Simulation summary

Q: What does DFT (r2SCAN) give for μ-phase Ta7Fe6?
A: The volume per atom is 14.8 A^3/atom.

Task: estimate the DFT (r2SCAN) result for a (11-21)-oriented surface of Nd2Al3Si [#191].
Answer: surface formation energy 1.27 J m⁻²

Task: estimate the r2SCAN+rVV10 result for MgCd2O3 [Imm2].
Answer: theoretical density 5.68 g/cc, energy above the convex hull of competing phases 142 meV/atom and cohesive energy (E_coh) 3.91 eV atom⁻¹

Task: estimate the DFT (PBEsol) result for Sc3In5TaO14 [P321].
Answer: magnetic moment per atom 0.00 μB per atom

Task: estimate the DFT (r2SCAN) result for Al [Fm-3m].
Answer: G 43 GPa and Young's modulus 113 GPa
As measured, Al (Fm-3m) has a shear modulus of 27.2 GPa (A1 (fcc), polycrystal) and a Young's modulus of 69 GPa (bulk).

Task: estimate the DFT (r2SCAN) result for Li2RhO3 [C2/m].
Answer: theoretical density 5.16 g/cc, energy above the convex hull of competing phases -10 meV/atom, cohesive energy (E_coh) 4.43 eV atom⁻¹ and DOS at the Fermi level 0.35 per eV per atom

Q: What does AFQMC on cohesion (with the RPA's size correction) give for BeGeN2 [Pna21]?
A: The E_coh (AFQMC) is 5.111 eV atom⁻¹ and the fraction of the cohesive energy due to electron correlation is 40 %.

Task: estimate the DFT (r2SCAN) result for Na2MgGeO4 [#7].
Answer: theoretical density 3.22 g/cc, energy above the convex hull of competing phases -6 meV/atom and cohesive energy (E_coh) 4.60 eV atom⁻¹

Q: What does hybrid DFT (HSE06) give for Cu2Al2Te3S [C2]?
A: The calculated lowest direct bandgap is 2.05 eV.

Q: What does DFT (r2SCAN) give for the (110) surface of Sc3In [Pm-3m]?
A: The surface formation energy is 1.43 J m⁻².

Q: What does r2SCAN+rVV10 give for the (010) surface of In2Te2Se [Cc]?
A: The ionization potential (IP) is 5.53 eV.

Q: What does DFT (r2SCAN) give for YCu [#63]?
A: The magnetic moment per atom is 0.00 μB per atom.

Q: What does DFT (r2SCAN) give for Co4GeO8 [#216] (treated as non-magnetic)?
A: The bulk modulus B is 177 GPa.

Task: estimate the DFT (r2SCAN) result for Dy2PdGe [#11] (remark: 4f moments left out).
Answer: magnetic moment per atom 0.00 μB per atom

Task: estimate the AFQMC on cohesion (with the RPA's size correction) result for Be2GeSiN4 [#82].
Answer: E_coh (AFQMC) 5.50 eV atom⁻¹ and fraction of the cohesive energy due to electron correlation 36.5 %

Q: What does DFT (r2SCAN) give for Ti2Ge [#189]?
A: The G is 81 GPa and the Young's modulus is 205 GPa.

Q: What does DFT (r2SCAN) give for Na3Au2Sn [#42]?
A: The theoretical density is 6.91 g/cc, the energy above the convex hull of competing phases is 26 meV/atom, the cohesive energy (E_coh) is 2.56 eV atom⁻¹ and the DOS at the Fermi level is 0.24 per eV per atom.

Q: What does DFT (r2SCAN) give for Th2PtP2 [P63/mmc]?
A: The magnetic moment per atom is 0.00 μB per atom.

Q: What does r2SCAN+rVV10 give for Hg3S2F2 [#199]?
A: The magnetic moment per atom is 0.00 μB per atom.

Task: estimate the r2SCAN+rVV10 result for LiNd2RuO6 [#14].
Answer: enthalpy of formation -2.74 eV atom⁻¹

Task: estimate the derived from the RPA on the spins' coupling (on r2SCAN+U's orbitals) result for wurtzite CoO [P63mc].
Answer: EFM − E_AFM for the lowest antiparallel configuration (RPA) 54 meV per magnetic atom

Task: estimate the DFT (r2SCAN) result for a (112)-oriented surface of Fe6AlGe [#123].
Answer: vacuum work function 4.69 eV

Task: estimate the DFT (r2SCAN) result for Pd3Ge [#140].
Answer: calculated band gap 0.00 eV

Task: estimate the hybrid DFT (HSE06) result for ilmenite-type MnSnO3.
Answer: calculated band gap 2.39 eV

Q: What does r2SCANh give for Ba2VSi2O8 [P4bm]?
A: The energy gap at the r²SCANh level is 3.30 eV and the offset of the lowest direct bandgap above the fundamental bandgap with the r2SCANh hybrid functional is 0.00 eV.

Task: estimate the r2SCAN+U+rVV10 result for Mn3(SeO3)4 [#14].
Answer: calculated band gap 0.87 eV

Task: estimate the r2SCAN+rVV10 result for a (010)-oriented surface of Sr2SnS4 [#40].
Answer: surface formation energy 0.58 J m⁻²

Q: What does DFT (r2SCAN) give for half-Heusler TiNiSn?
A: The magnetic moment per atom is 0.00 μB per atom.

Q: What does r2SCAN, quasi-harmonic to first order give for Nb3AlC2 [#194]?
A: The mean linear thermal expansion coefficient at room temperature from r2SCAN is 6.2 10⁻⁶/K, the r2SCAN average linear TEC in the range 300–1000 K is 7.4 10⁻⁶/K, the r2SCAN-calculated mean Grüneisen constant at room temperature is 1.60, the αV BT (300 K, r²SCAN) is 3.85 MPa/K, the linear thermal expansion coefficient along the a axis at room temperature (r2SCAN) is 6.9 10⁻⁶/K and the r2SCAN b-axis CTE at room temperature is 6.9 10⁻⁶/K.

Task: estimate the DFT (r2SCAN) result for Sr2Al2O5 [Ima2].
Answer: theoretical density 4.59 g/cc, energy above the convex hull of competing phases 52 meV/atom and cohesive energy (E_coh) 5.99 eV atom⁻¹

Task: estimate the DFT (r2SCAN) result for Na2ZnS2 [Ibam].
Answer: calculated band gap 3.10 eV

Q: What does DFT (r2SCAN) give for a (211)-oriented surface of Co2FeSi [#225]?
A: The vacuum work function is 4.31 eV.